Calculations on Ti₂V₂S₅Se₃ (Pm) with HSE06+D3(BJ) yield a net magnetic moment of 0.20 μB per atom.
Calculations on Sc₂BaTe₄O₁₂ (P1̄) with sX-LDA yield a computed band gap of 4.44 eV.
Calculations on InGa₂ intermetallic (I4/mmm) (uniaxial strain ε = +2% along [100]) with DFT-HSE06 (remark: doubtful: differences from other cells or methods may come from unequal k-meshes, smearings or other settings) yield an energy relative to the unstrained cell of -0.369 meV/atom and a uniaxial stress, positive in tension of -0.797 GPa.
Calculations on tin cadmium selenide (Sn₅CdSe₆) (C2/m) with DFT-PBEsol yield a formation energy of -0.44 eV per atom.